DFT results

1. clean ruthenium (0001) surface, reaction BuCCH → C6H9* + H* (by C-H scission; BuCCH = 1-hexyne), cell footprint 1.01 nm², gas pressure set to 10 Pa: transition-state theory on rev-vdW-DF2//r2SCAN+rVV10 (remark: this method missed its lab check on sticking probabilities; assumes that the H is carried off) log10 of the net rate per site in s⁻¹, ignoring competing reactions (150 °C) 4.4, log10 of the net rate per site in s⁻¹, ignoring competing reactions (250 °C) 4.4, log10 of the net rate per site in s⁻¹, ignoring competing reactions (350 °C) 4.4, log10 of the net rate per site in s⁻¹, ignoring competing reactions (450 °C) 4.3